Computed values

At the DFT-r2SCAN level, Tl$_{2}$SnF$_{6}$ (P$\bar{3}$m1, no. 164) shows a static dielectric constant of 21.5.
According to DFT-r2SCAN, Rb$_{2}$LiScF$_{6}$ (Fm$\bar{3}$m, no. 225) (remark: without LO-TO splitting) has a highest zone-center phonon of 497 cm⁻¹.
At the DFT-r2SCAN level, Cr$_{6}$IrSi (Pm$\bar{3}$, no. 200) shows a formation energy of -0.08 eV per atom.
At the r2SCAN, of the electrons alone, at long wavelengths level, La2MgSi3O10 (P-1) shows a refractive index of 1.852 and a birefringence of 0.080.
At the DFT-HSE06 level, B$_{3}$C$_{2}$N$_{2}$F$_{3}$ (Amm2, no. 38) shows a theoretical band gap of 1.77 eV.
At the r2SCAN+U level, KAgNiF$_{6}$ (F$\bar{4}$3m, no. 216) shows a formation energy of -1.94 eV per atom.
According to r2SCAN+rVV10, cubic Na$_{3}$SbSe$_{4}$ has a change of the mean refractive index with pressure of 50.95 10⁻³ per GPa, a largest acousto-optic figure of merit for longitudinal sound of 97.06 10⁻¹⁵ s³/kg and a largest Brillouin figure n⁷p²/ρv of 1768 10⁻⁹ m² s/kg.
According to DFT-PBEsol, LaSiH (Cmcm) has a phonon-limited resistivity at 300 K of 22.5 μΩ cm.
According to DFT-r2SCAN, Ba$_{3}$SrSn$_{3}$Si (Amm2, no. 38) has an energy above competing phases of 40 meV/atom and a states at Fermi level of 0.29 per eV per atom.
According to DFT-r2SCAN, Zr$_{6}$CoSn$_{2}$ (P$\bar{6}$2m, no. 189) has a phonon-limited resistivity at 300 K along the best direction in r2SCAN of 29.30 μΩ cm.
According to DFT-HSE06, KLi5Se3 (Amm2) has a theoretical least direct gap of 3.73 eV.
According to DFT-r2SCAN, Cs3Ag2Ge2Cl9 (Cm) has an electronic permittivity by r2SCAN of 3.76.
At the DFT-PBEsol level, KRhO$_{2}$ (R$\bar{3}$m, no. 166) (temperature: 300) shows a lattice thermal conductivity in its best direction at 300 K by the Boltzmann equation in PBEsol of 44.88 W/(m K), a lattice thermal conductivity in PBEsol at 300 K in the worst direction of 10.51 W/(m K), a ratio of the lattice thermal conductivity in PBEsol at 300 K in the best direction to that in the worst of 4.3, a mean lattice thermal conductivity with one isotope of each element at 300 K by the Boltzmann equation in PBEsol of 34.22 W/(m K), a mean width of the phonons, as a share of their frequency, at 300 K by the Boltzmann equation in PBEsol of 0.5 % and a free path beyond which half of the heat is carried at 300 K by the Boltzmann equation in PBEsol of 49.3 nm.
At the G₀W₀@r2SCAN (with r2SCAN's spin-orbit coupling added) level, YBiSb2O8 (C2) shows a theoretical least direct gap by G0W0 with spin-orbit coupling of 4.38 eV and a theoretical excess of the least direct gap over the band gap by G0W0 with spin-orbit coupling of 0.09 eV.
According to a calculation of effective masses (r2SCAN on HSE06+D3's structure, without spin-orbit coupling), NaScSe2 (R-3m) has a hole mass in the lightest direction of 0.39 mₑ, a hole mass in the heaviest direction of 3.27 mₑ, a holes' distance to the next band at their edge of 0.00 eV, an electrons' least distance to the next band, among the states near their edge of 1.56 eV, a holes' least distance to the next band, among the states near their edge of 0.00 eV and a mean mass of the heavier carrier in r2SCAN of 0.64 mₑ.
At the DFT-HSE06 level, Zn$_{2}$TaN$_{3}$ (Cmc2$_{1}$, no. 36) shows a theoretical least direct gap of 3.57 eV.
According to r2SCAN+rVV10, RbBa$_{2}$O (Cmme, no. 67) has a formation energy of -1.39 eV per atom.
According to DFT-r2SCAN, PbLu2F8 (C2/m) has a depth of the polar well of 0.0 meV per atom and a barrier to reversing the polarisation of 0.0 meV per atom.
According to r2SCAN+D4, ZnGeClF$_{3}$ (Pmn2$_{1}$, no. 31) has a volume of 18.8 Å³ per atom.
At the DFT-r2SCAN level, NH$_{4}$GaF$_{4}$ (I$\bar{4}$c2, no. 120) shows a density of 3.13 g/cm³, an energy above competing phases of -34 meV/atom and a cohesive energy of 3.81 eV/atom.
At the r2SCAN+rVV10 level, Al4As2O9 (Pbam) shows a density of 3.99 g/cm³, an energy above competing phases of -2 meV/atom and a cohesive energy of 5.80 eV/atom.
At the DFT-r2SCAN level, KAsH$_{2}$ (P2$_{1}$/m, no. 11) shows an electronic permittivity by r2SCAN of 3.39.
At the DFT-r2SCAN level, Cs$_{2}$PoF$_{6}$ (P$\bar{3}$m1, no. 164) shows a formation energy of -2.73 eV per atom.
According to DFT-r2SCAN, MgZnGe (P4/nmm, no. 129) has a share of sunlight that a flat surface absorbs of 49 %, a plasmonic quality −ε1/ε2 at 300 nm of 1.17, a reflectance at 300 nm of 73 %, a transmittance of daylight through a film 10 nm thick of 14 %, a contrast of the reflectance between polarisations at 300 nm of 0 points and a ratio of the second-greatest to the greatest of the three principal plasma energies of 1.
At the DFT-HSE06 level, KH4Cl5 (I-42m) shows a theoretical band gap of 6.97 eV.
At the DFT-r2SCAN level, LiGa$_{2}$Al$_{2}$ (I4/mmm, no. 139) shows a phonon-limited resistivity at 300 K along the best direction of 8.47 μΩ cm, a ratio of the highest to the lowest resistivity by direction of 3.67, a phonon-limited resistivity at 77 K by Ziman's formula in r2SCAN of 1.69 μΩ cm, a rise of the phonon-limited resistivity with temperature at 300 K in r2SCAN of 0.37 % per K, a Drude lifetime of the electrons at 300 K in r2SCAN of 14.8 fs and a plasma energy in r2SCAN of 5.44 eV.
According to r2SCAN+rVV10, TlCrSn2Se6 (C2/m) has an electron mass in the lightest direction of 0.32 mₑ, an electron mass in the heaviest direction of 0.90 mₑ, a density-of-states mass of the electrons of 0.51 mₑ, an electrons' distance to the next band at their edge of 0.84 eV, an electrons' least distance to the next band, among the states near their edge of 0.35 eV and a hole mass in the lightest direction of 0.21 mₑ.
At the r2SCAN+rVV10 level, K$_{5}$Pd$_{2}$As$_{2}$ (Cmcm, no. 63) shows a formation energy of -0.41 eV per atom.
At the derived from perturbation theory for the dielectric response (r2SCAN) level, YSeCl (P2$_{1}$/m, no. 11) shows a birefringence within the layers of 0.141.
Experimentally, HgCl2 (Pnma) has a band gap of 4.4 eV. At the DFT-HSE06 level, HgCl$_{2}$ (R$\bar{3}$m, no. 166) shows a theoretical least direct gap of 3.43 eV.
According to DFT-r2SCAN, Na2PtH5 (P4/mmm) has a formation energy of -0.40 eV per atom.
According to DFT-HSE06, Ag3SbSe3 (R3c) has a theoretical least direct gap of 1.73 eV.